Calculated properties

A pair made of Te replacing As and Si replacing Al in zinc blende AlAs (charge 0, atom: Si with 3 As at 2.41 Å and 3 Al at 2.93 to 2.94 Å, part of the defect) was studied in r²SCAN ΔSCF (remark: such values missed their lab check; one k-point can split like atoms by about 0.3 eV; the frozen core may make Si's shifts 10 to 20% too large), where its initial-state part of the Si 2p shift (relative to Si on Al's site at charge +1) equals -1.57 eV.
Within PBEsol ΔSCF on HSE06 geometries, a Si atom (bonded to 4 O at 1.61 to 1.74 Å and 1 H at 1.62 Å; bonded to the added H; 0.5 Å into the amorphous SiO2 from the interface) at interstitial H (charge -1; 0.4 Å into the amorphous SiO2 from the interface) in a stack of orthorhombic-phase (100) Hf0.5Zr0.5O2 on top of a-SiO2 (remark: atoms' shifts narrowly missed their lab check; one small model of the interface; the alloy is an ordered stand-in; the frozen core made Si's shifts 12% too large in test molecules) is found to have an initial-state part of the Si 2p shift (relative to the mean line inside the amorphous SiO2 without the defect) of -0.57 eV and a final-state (screening) part of the Si 2p shift (relative to the mean line inside the amorphous SiO2 without the defect) of -0.75 eV.